{"compound": "CaAuCd", "space_group": "Pnma, #62", "system": "at the r2SCAN equilibrium geometry, lattice constants ordered b < a < c", "method": "r²SCAN", "⟨v_F⟩ [×10⁵ m/s]": 6.96}
{"compound": "TaNiB", "space_group": "Cmcm", "system": "r2SCAN structure, axes c < a < b", "method": "HSE", "⟨v_F⟩ [×10⁵ m/s]": 5.28}
{"compound": "Mo₂GaC MAX phase", "system": "r²SCAN geometry", "method": "HSE", "⟨v_F⟩ [×10⁵ m/s]": 5.93}
{"compound": "Pd₈In₂Se", "space_group": "P4/mmm, #123", "system": "r²SCAN geometry", "method": "LAK", "⟨v_F⟩ [×10⁵ m/s]": 5.22}
{"compound": "Ni3P-type Ta₃Ge", "system": "r²SCAN geometry", "method": "HSE", "⟨v_F⟩ [×10⁵ m/s]": 2.31}
{"compound": "CaRh₂B₂", "space_group": "Fddd, #70", "system": "r2SCAN-optimized geometry with lattice parameters a < b < c", "method": "LAK", "⟨v_F⟩ [×10⁵ m/s]": 4.81}
{"compound": "Pd₃Be", "space_group": "Cmcm, #63", "system": "at the r2SCAN equilibrium geometry, lattice constants ordered a < c < b", "method": "GGA-PBEsol", "⟨v_F⟩ [×10⁵ m/s]": 6.28}
{"compound": "MgHg", "space_group": "Pm3̄m, #221", "system": "r²SCAN geometry", "method": "HSE", "⟨v_F⟩ [×10⁵ m/s]": 17.0}
{"compound": "Rh₃Te₂", "space_group": "Cmcm, #63", "system": "at the r2SCAN equilibrium geometry, lattice constants ordered a < c < b", "method": "HSE", "⟨v_F⟩ [×10⁵ m/s]": 5.76}
{"compound": "Mg₃Pt₂Al", "space_group": "Fd3̄m, #227", "system": "r²SCAN geometry", "method": "LAK", "⟨v_F⟩ [×10⁵ m/s]": 6.47}
{"compound": "FeB-type HfSi", "system": "r²SCAN geometry, b < c < a setting", "method": "GGA-PBEsol", "⟨v_F⟩ [×10⁵ m/s]": 5.35}
{"compound": "BaGe3", "space_group": "P63/mmc", "system": "r2SCAN structure", "method": "r2SCAN with spin–orbit coupling", "⟨v_F⟩ [×10⁵ m/s]": 11.5}
{"compound": "LiNi₂Si", "space_group": "Fm3̄m, #225", "system": "r²SCAN geometry", "method": "GGA-PBEsol", "⟨v_F⟩ [×10⁵ m/s]": 6.16}